* half-Heusler DyPtSb, Sb-site O: r2SCAN with HSE06 band edges (remark: 4f levels left out) (0/1-) thermodynamic transition level above the valence band edge 0.24 eV, (0/1-) thermodynamic transition level below the conduction band edge 0.53 eV
* rutile GeO2 (P42/mnm), Sb on Ge's site next to a vacancy of O: PBE0 (remark: at or just beyond a band edge in HSE06) (1+/0) thermodynamic transition level above the valence band edge 4.34 eV, (1+/0) thermodynamic transition level below the conduction band edge 0.13 eV
* MgTa2Ir3Sb3 (Cc), Sb-site C, site 4a at 0.25 0.25 0.26: HSE06 (0/1-) thermodynamic transition level above the valence band edge 0.64 eV, (0/1-) thermodynamic transition level below the conduction band edge 0.89 eV
* AgC3N2H6S (P-1), missing H atom, site 2i at 0.4 0.34 0.5: r2SCAN+rVV10 with HSE06 band edges (remark: further charges may be stable) (1+/0) thermodynamic transition level above the valence band edge 1.92 eV, (1+/0) thermodynamic transition level below the conduction band edge 2.49 eV, (0/1-) thermodynamic transition level above the valence band edge 3.87 eV, (0/1-) thermodynamic transition level below the conduction band edge 0.55 eV
* Sr2MgBiSb (Cmc21), Mg vacancy: HSE06 (remark: further charges may be stable) (1-/2-) thermodynamic transition level above the valence band edge 0.10 eV, (1-/2-) thermodynamic transition level below the conduction band edge 1.08 eV
* wurtzite BeSe (P6_3mc), Be-site Cu: HSE06 (remark: further charges may be stable) (0/1-) thermodynamic transition level above the valence band edge 0.80 eV, (0/1-) thermodynamic transition level below the conduction band edge 3.32 eV
* Be2PN3 (Cmc2_1), interstitial N: r2SCAN with HSE06 band edges (2+/1+) thermodynamic transition level above the valence band edge 1.70 eV, (2+/1+) thermodynamic transition level below the conduction band edge 4.63 eV, (1+/0) thermodynamic transition level above the valence band edge 1.74 eV, (1+/0) thermodynamic transition level below the conduction band edge 4.59 eV, (0/1-) thermodynamic transition level above the valence band edge 2.65 eV, (0/1-) thermodynamic transition level below the conduction band edge 3.68 eV
* Y4Hf3O12 (P-1), N on O's site, site 2i at 0.48 0.12 0.41: HSE06 (3+/2+) thermodynamic transition level above the valence band edge 0.93 eV, (3+/2+) thermodynamic transition level below the conduction band edge 5.18 eV, (0/1-) thermodynamic transition level above the valence band edge 2.21 eV, (0/1-) thermodynamic transition level below the conduction band edge 3.91 eV
* alpha-quartz SiO2 (P3221), vacancy of O next to a vacancy of Si: PBE0 (0/1-) thermodynamic transition level above the valence band edge 4.21 eV
* Ag2BeSnS4 (I-4), Be antisite on the Sn site: HSE06 (remark: further charges may be stable) (0/1-) thermodynamic transition level above the valence band edge 0.47 eV, (0/1-) thermodynamic transition level below the conduction band edge 1.61 eV, (1-/2-) thermodynamic transition level above the valence band edge 0.81 eV, (1-/2-) thermodynamic transition level below the conduction band edge 1.27 eV
* LaY7O12 (C2/c), Y on La's site: r2SCAN with HSE06 band edges (remark: Its formation energy is below zero at every Fermi level, so either the crystal takes up this defect in bulk, or a competing phase that would limit it isn't listed) (0/1-) thermodynamic transition level above the valence band edge 5.12 eV, (0/1-) thermodynamic transition level below the conduction band edge 0.45 eV
* Sr2ZnN2 (I4/mmm), Sr antisite on the Zn site: r2SCAN with HSE06 band edges (1+/0) thermodynamic transition level above the valence band edge 0.55 eV, (1+/0) thermodynamic transition level below the conduction band edge 1.12 eV
* M'-YTaO4 (P2/c), O vacancy, site 4g at 0.27 0.44 0.99: DD-RSH-CAM (2+/1+) thermodynamic transition level above the valence band edge 4.51 eV, (2+/1+) thermodynamic transition level below the conduction band edge 2.42 eV, (1+/0) thermodynamic transition level above the valence band edge 4.56 eV, (1+/0) thermodynamic transition level below the conduction band edge 2.37 eV, (0/1-) thermodynamic transition level above the valence band edge 5.83 eV, (0/1-) thermodynamic transition level below the conduction band edge 1.10 eV
* Th2O(PO4)2 (Cmce), O-site N, site 16g at 0.17 0.18 0.42: HSE06 (3+/2+) thermodynamic transition level above the valence band edge 0.41 eV, (3+/2+) thermodynamic transition level below the conduction band edge 6.54 eV, (0/1-) thermodynamic transition level above the valence band edge 2.45 eV, (0/1-) thermodynamic transition level below the conduction band edge 4.50 eV
* hexagonal BN, complex of a missing N atom and H in an interstitial position: HSE06 (2+/0) thermodynamic transition level above the valence band edge 1.35 eV, (2+/0) thermodynamic transition level below the conduction band edge 4.20 eV, (0/1-) thermodynamic transition level above the valence band edge 4.92 eV, (0/1-) thermodynamic transition level below the conduction band edge 0.63 eV
* cubic BAs (F-43m), Si on As's site next to a vacancy of As: HSE06 (remark: Si_As–v_As(+1) can rearrange into a lower defect; Si_As–v_As(0) can rearrange into a lower defect; at or just beyond a band edge in HSE06) (1+/0) thermodynamic transition level above the valence band edge -0.10 eV, (1+/0) thermodynamic transition level below the conduction band edge 1.92 eV
* Na3DyCl6 (P2_1/c), Dy-site Ca: HSE06 (remark: further charges may be stable; 4f levels left out) (0/1-) thermodynamic transition level above the valence band edge 0.93 eV, (0/1-) thermodynamic transition level below the conduction band edge 5.84 eV
* BaMgO2 (Cmcm), Mg-site Cr: HSE06 (0/1-) thermodynamic transition level above the valence band edge 4.15 eV, (0/1-) thermodynamic transition level below the conduction band edge 0.54 eV
* wurtz-stannite Li2CdSiS4, Li-site Ni: HSE06 (1+/0) thermodynamic transition level above the valence band edge 1.86 eV, (1+/0) thermodynamic transition level below the conduction band edge 2.01 eV
* ordered In0.25Ga0.75N (P-43m), N antisite on the In site: r2SCAN with HSE06 band edges (remark: further charges may be stable) (2+/1+) thermodynamic transition level above the valence band edge 0.67 eV, (2+/1+) thermodynamic transition level below the conduction band edge 1.47 eV, (1+/0) thermodynamic transition level above the valence band edge 2.05 eV, (1+/0) thermodynamic transition level below the conduction band edge 0.09 eV
* defect zinc-blende Si3P4, H in an interstitial position: r2SCAN with HSE06 band edges (1+/0) thermodynamic transition level above the valence band edge 0.97 eV, (1+/0) thermodynamic transition level below the conduction band edge 0.04 eV
* La3YO6 (R-3), La-site Mg: r2SCAN with HSE06 band edges (2+/1+) thermodynamic transition level above the valence band edge 0.87 eV, (2+/1+) thermodynamic transition level below the conduction band edge 4.51 eV, (1+/0) thermodynamic transition level above the valence band edge 1.00 eV, (1+/0) thermodynamic transition level below the conduction band edge 4.38 eV, (0/1-) thermodynamic transition level above the valence band edge 1.15 eV, (0/1-) thermodynamic transition level below the conduction band edge 4.24 eV
* baddeleyite-type HfO2, complex of Hf-site Sn and interstitial O: HSE06 (remark: the host may rearrange around Sn_Hf–O_i(-4)) (2-/4-) thermodynamic transition level above the valence band edge 4.63 eV, (2-/4-) thermodynamic transition level below the conduction band edge 1.05 eV
* CaWO4 (I41/a), N on O's site: r2SCAN with HSE06 band edges (0/1-) thermodynamic transition level above the valence band edge 2.29 eV, (0/1-) thermodynamic transition level below the conduction band edge 3.40 eV